According to LC-ωPBE-D3(BJ)/SMD//B3LYP-D4, the aqueous oxidation of the Ge-Si bond of Ge(OH)3-SiH3 (a cluster model of SiGe) by peracetic acid with HF (3 further explicit waters, etchant at 1 mol/L, its parts already together, multistep oxidation) (remark: this method missed its lab check; the vibrations don't confirm a saddle) has a Gibbs energy of the eighth transition state relative to the separated reactants (H transfer, 25 °C) of 31.6 kJ/mol.

At the LC-ωPBE-D3(BJ)/SMD//B3LYP-D4 level, the aqueous cleavage of the Si-O bond of Si(NH2)2(OH)-OSiH3 (a cluster model of silicon oxynitride) by H3PO4 with H3O⁺ (3 further explicit waters, etchant at 1 mol/L, its parts already together, associative path) (remark: this method missed its lab check) shows a Gibbs energy of the eighth transition state relative to the separated reactants (Si-O breaks, 25 °C) of -42.1 kJ/mol and a Gibbs energy of the product complex relative to the separated reactants (25 °C) of -80.8 kJ/mol.